[r²SCAN+rVV10] organosilicate glass (SiCOH) with one methyl group to each Si (modelled as Si22C22O33H66), reaction Si-CH3 + H2 → Si-H + CH4 of one molecule with one Si-CH3 bond, at one 1.84 Å bond picked as typical, with the attacked Si bonded to 3 O and 1 C, and the leaving C to 3 H and 1 Si at angles of 110°, 111° and 113° to the bond, at the transition state (remark: the glass is a bond-switching model; other bonds change too): ν_imag (rest of the glass frozen) = 1218 cm⁻¹, Si···C separation of the attacked centre and the leaving atom = 2.19 angstrom, Si(attacked)–H(attacking, from the molecule) distance = 1.68 angstrom, internuclear distance r between the attacking and transferred H atoms of the molecule = 1.14 angstrom, d(C_leaving–H_transferred) = 1.34 angstrom
[r²SCAN+rVV10] porous organosilica glass (SiCOH) with Me/Si = 2/3 (simulation cell: Si₂₇C₁₈O₄₅H₅₄), reaction Si-O + NH3 → Si-NH2 + H-O of one molecule with one Si-O bond, state: TS, site: one bond picked for low ETS, r = 1.64 Å, attacked Si coordination: 3 O + 1 C, leaving O coordination: 2 Si at 131° to the bond (remark: the glass is a bond-switching model): ν_imag (rest of the glass frozen) = 92 cm⁻¹, Si···O separation of the attacked centre and the leaving atom = 2.49 angstrom, Si–N distance (attacked atom to the molecule's N) = 1.87 angstrom, distance of the transferred hydrogen atom from the molecule's nitrogen atom = 1.05 angstrom, d(O_leaving–H_transferred) = 1.72 angstrom
[r²SCAN+rVV10] non-crystalline SiCN hydrogenated to 21 at.% H (cell formula Si₄₆N₃₂C₂₆H₂₈), reaction Si-N + H2O → Si-OH + H-N of one molecule with one Si-N bond, at one 1.79 Å bond picked as typical, with the attacked Si bonded to 3 N and 1 C, and the leaving N to 3 Si at angles of 116° and 120° to the bond, at the transition state (remark: the glass is a bond-switching model; the attacked bond doesn't fully break; a higher saddle may lie on the way): ν_imag (rest of the glass frozen) = 777 cm⁻¹, Si···N separation of the attacked centre and the leaving atom = 2.05 angstrom, Si–O distance (attacked atom to the molecule's O) = 1.88 angstrom, distance of the transferred hydrogen atom from the molecule's oxygen atom = 1.21 angstrom, d(N_leaving–H_transferred) = 1.25 angstrom
[r²SCAN+rVV10] OSG (SiCOH) with one methyl group per three Si atoms (modeled as Si₃₀C₁₀O₅₅H₃₀), reaction Si-CH3 + H2 → Si-H + CH4 of one molecule with one Si-CH3 bond, transition state for one representative 1.84 Å Si–C bond, attacked Si coordinated by 3 O and 1 C, leaving C by 3 H and 1 Si at 111°, 111° and 111° to that bond (remark: the glass is a bond-switching model; other bonds change too): ν_imag (rest of the glass frozen) = 1269 cm⁻¹, Si···C separation of the attacked centre and the leaving atom = 2.17 angstrom, Si(attacked)–H(attacking, from the molecule) distance = 1.67 angstrom, internuclear distance r between the attacking and transferred H atoms of the molecule = 1.13 angstrom, d(C_leaving–H_transferred) = 1.35 angstrom
[r²SCAN+rVV10] SiOCN glass (H atomic fraction 11%, model stoichiometry Si₄₀O₄₀N₁₈C₁₀H₁₄), reaction Si-O + H2 → Si-H + H-O of one molecule with one Si-O bond, at the saddle point for cleaving one typical 1.63 Å bond of a 160° Si–O–Si bridge, attacked Si center with 3 O and 1 C ligands, leaving O linked to 2 Si (remark: the glass is a bond-switching model): ν_imag (rest of the glass frozen) = 226 cm⁻¹, Si···O separation of the attacked centre and the leaving atom = 1.94 angstrom, Si(attacked)–H(attacking, from the molecule) distance = 1.62 angstrom, internuclear distance r between the attacking and transferred H atoms of the molecule = 1.46 angstrom, d(O_leaving–H_transferred) = 1.01 angstrom
[r²SCAN+rVV10] Si₄₀C₄₄H₆₀ model of a-SiC:H at 42 at% H, reaction Si-H + HCl → Si-Cl + H2 of one molecule with one Si-H bond, at one 1.48 Å bond picked as typical, with the attacked Si bonded to H at 1.48, C at 1.85, C at 1.87 and C at 1.89 Å, and the leaving H to 1 Si, at the transition state (remark: the glass is a bond-switching model): ν_imag (rest of the glass frozen) = 358 cm⁻¹, Si···H separation of the attacked centre and the leaving atom = 1.75 angstrom, Si–Cl distance (attacked atom to the molecule's Cl) = 2.90 angstrom, distance of the transferred hydrogen atom from the molecule's chlorine atom = 1.82 angstrom, H···H separation (leaving atom to transferred atom) = 0.82 angstrom
[r²SCAN+rVV10] glassy phosphosilicate network of composition Si₃₂P₄O₇₄ with 0.125 P atoms per Si, reaction Si-O + H2O → Si-OH + H-O of one molecule with one Si-O bond, transition state for attack on a representative 1.62 Å Si–O bond, attacked Si coordinated by 4 O, leaving O by 2 Si at 148° to that bond (remark: the glass is a bond-switching model): ν_imag (rest of the glass frozen) = 443 cm⁻¹, Si···O separation of the attacked centre and the leaving atom = 1.93 angstrom, Si–O distance (attacked atom to the molecule's O) = 1.80 angstrom, distance of the transferred hydrogen atom from the molecule's oxygen atom = 1.35 angstrom, d(O_leaving–H_transferred) = 1.09 angstrom
[r²SCAN+rVV10] CaMgSi₂O₆ with an amorphous structure, reaction Mg-O + H2O → Mg-OH + H-O of one molecule with one Mg-O bond, at one 1.91 Å bond picked as typical, with the attacked Mg bonded to 4 O, and the leaving O to 1 Si, 1 Mg and 1 Ca at angles of 98° and 142° to the bond, at the transition state (remark: a learned potential made the glass; other bonds change too; the attacked bond doesn't fully break): ν_imag (rest of the glass frozen) = 283 cm⁻¹, Mg···O separation of the attacked centre and the leaving atom = 2.05 angstrom, Mg–O distance (attacked atom to the molecule's O) = 2.07 angstrom, distance of the transferred hydrogen atom from the molecule's oxygen atom = 1.74 angstrom, d(O_leaving–H_transferred) = 1.00 angstrom
[r²SCAN+rVV10] amorphous SiO2 with one OH group to six Si (modelled as Si36O75H6), reaction Si-OH + H2 → Si-H + H2O of one molecule with one Si-OH bond, at one 1.62 Å bond picked for a low transition state, with the attacked Si bonded to 4 O, and the leaving O to 1 H and 1 Si at an angle of 118° to the bond, at the transition state (remark: the glass is a bond-switching model): ν_imag (rest of the glass frozen) = 1229 cm⁻¹, Si···O separation of the attacked centre and the leaving atom = 1.77 angstrom, Si(attacked)–H(attacking, from the molecule) distance = 1.75 angstrom, internuclear distance r between the attacking and transferred H atoms of the molecule = 1.15 angstrom, d(O_leaving–H_transferred) = 1.13 angstrom
[r²SCAN+rVV10] Si₂N₂O with an amorphous structure, reaction Si-O + HF → Si-F + H-O of one molecule with one Si-O bond, at the saddle point for cleaving one typical 1.61 Å bond of a 122° Si–O–Si bridge, attacked Si center with 3 O and 1 N ligands, leaving O linked to 2 Si (remark: a learned potential made the glass; other bonds change too; the highest of 2 saddles; the attacked bond doesn't fully break): ν_imag (rest of the glass frozen) = 333 cm⁻¹, Si···O separation of the attacked centre and the leaving atom = 1.67 angstrom, Si–F distance (attacked atom to the molecule's F) = 2.64 angstrom, distance of the transferred hydrogen atom from the molecule's fluorine atom = 1.31 angstrom, d(O_leaving–H_transferred) = 1.14 angstrom
[r²SCAN+rVV10] SiBCN glass (H atomic fraction 8%, model stoichiometry Si₂₈B₂₄N₅₄C₈H₁₀), reaction B-C + H2O → B-OH + H-C of one molecule with one B-C bond, at one 1.61 Å bond picked as typical, with the attacked B bonded to 2 N and 1 C, and the leaving C to 1 B and 3 Si at angles of 102°, 110° and 132° to the bond, at the transition state (remark: the glass is a bond-switching model; other bonds change too; a higher saddle may lie on the way): ν_imag (rest of the glass frozen) = 837 cm⁻¹, B···C separation of the attacked centre and the leaving atom = 2.71 angstrom, B–O distance (attacked atom to the molecule's O) = 1.39 angstrom, distance of the transferred hydrogen atom from the molecule's oxygen atom = 1.16 angstrom, d(C_leaving–H_transferred) = 1.49 angstrom
[r²SCAN+rVV10] hydrogenated amorphous silicon carbonitride (SiCN:H) with 39% H (modelled as Si36N22C28H54), reaction Si-N + H2O → Si-OH + H-N of one molecule with one Si-N bond, at one 1.79 Å bond picked for a low product, with the attacked Si bonded to 4 N, and the leaving N to 3 Si at angles of 112° and 127° to the bond, at the transition state (remark: the glass is a bond-switching model): ν_imag (rest of the glass frozen) = 1185 cm⁻¹, Si···N separation of the attacked centre and the leaving atom = 1.96 angstrom, Si–O distance (attacked atom to the molecule's O) = 1.84 angstrom, distance of the transferred hydrogen atom from the molecule's oxygen atom = 1.29 angstrom, d(N_leaving–H_transferred) = 1.25 angstrom